rev-vdW-DF2 run on reaction Ti(N(CH3)2)(NH3)(Cp)* → Ti(N(CH3)2)(Cp)* + NH3* on N/Ti-terminated TiN(100) (remark: this method missed its lab check) finished: activation energy from the adsorbed reactant = 0.06 eV